DFT results

r2SCAN+rVV10 shifted to the HSE06 gap gives C12H12Cl3N2Sb (space group P-1) a RI at 589 nm (20° from the c axis) of 1.75, an index of refraction at 589 nm approximately perpendicular to the bc-plane of 1.97 and a refractive index at 589 nm for light polarized along b of 1.99.

r2SCAN shifted to the HSE06 gap gives CsZnPO4 (space group Pna21) an index of refraction along a at a wavelength of 589 nm of 1.61, a refractive index at 589 nm for light polarized along b of 1.61 and a n (E ∥ c, λ = 589 nm) of 1.62.